Computed values

Compound; Symmetry; Functional; Largest longitudinal component of the piezoelectric stress tensor in any direction [C/m2]; Maximum longitudinal piezoelectric strain coefficient [pC/N]; Largest piezoelectric shear constant d [pC/N]; Magnitude of the hydrostatic piezoelectric coefficient dh [pC/N]; Maximum longitudinal g coefficient [mV m/N]; Maximum thickness-mode electromechanical coupling coefficient k_t² [%]
AgSm3SiS7; P63, hexagonal; r2SCAN meta-GGA; 0.78; 11.1; 14.8; 0.5; 73.5; 3.4